Computed values

[DFT-r2SCAN] BaTa2O6 (space group Pbam): Ta quadrupolar coupling magnitude = 1236 MHz, highest pure quadrupole resonance frequency of tantalum = 250 MHz
[DFT-r2SCAN] Mg2Ag5Zn (space group Pbam): ΔHf = -0.1 eV/atom
[r2SCAN+rVV10] C10H10CaO8S2 (space group P-1, #2): hole eff. mass (2° from [1−10]) = 2.9 m0, hole eff. mass (4° from [110]) = 16 m0
[DFT-r2SCAN] Ba2PdGa3Ge4 (space group P-4m2): Pd quadrupolar coupling magnitude = 40.2 MHz, highest pure quadrupole resonance frequency of palladium = 12.1 MHz
[DFT-r2SCAN] Au3 Pd4 Sn1 (space group I4/mmm, #139): occupation n_4d per Pd atom = 9.4, EF-referenced center of mass of the occupied Pd 4d partial DOS = -2.71 eV, occupation n_5d per Au atom = 9.7, EF-referenced center of mass of the occupied Au 5d partial DOS = -4.25 eV, occupation n_5s per Sn atom = 1.4, EF-referenced center of mass of the occupied Sn 5s partial DOS = -8.17 eV
[DFT-r2SCAN] Ga1 Nb5 (space group Cmmm, #65): reflectivity at 450 nm = 54 %, reflectivity at 550 nm = 60 %, reflectivity at 633 nm = 63 %, reflectivity at 650 nm = 64 %
[r2SCAN+rVV10] S2 Se1 Si1 Tl2 (space group P-1, #2): Bader partial charge averaged over Tl sites = 0.61 e, Bader partial charge averaged over Si sites = 2.56 e, Bader partial charge averaged over Se sites = -1.12 e, Bader partial charge averaged over S sites = -1.33 e
[r2SCAN+U] PbFe3O(PO4)3 (space group P21/m): stiffness coefficient c44 = 36.6 GPa, stiffness coefficient c55 = 32.8 GPa, stiffness coefficient c66 = 49.6 GPa, stiffness coefficient c15 = -18.3 GPa, stiffness coefficient c25 = -6.6 GPa, stiffness coefficient c35 = -1.1 GPa
[DFT-r2SCAN] Au1 N4 Na1 O12 (space group P2_1/c, #14): Bader partial charge averaged over Na sites = 0.92 e, Bader partial charge averaged over Au sites = 1.32 e, Bader partial charge averaged over N sites = 0.90 e, Bader partial charge averaged over O sites = -0.49 e
[DFT-r2SCAN] Ag2Au3Al (space group Cmmm): stiffness coefficient c44 = 43.1 GPa, stiffness coefficient c55 = 54.3 GPa, stiffness coefficient c66 = 5.3 GPa
[DFT-r2SCAN] Al7 Cu16 Er6 (space group Fm-3m, #225): L* value = 80, CIELAB red-green coordinate a* = 3, CIE b* = 6, metric chroma C*ab = 7
[DFT-r2SCAN] Co3 Ge1 Nb2 (space group P6_3/mmc, #194): real part of the dielectric constant at a wavelength of 633 nm = -0.52, imaginary permittivity ε″ at 633 nm = 25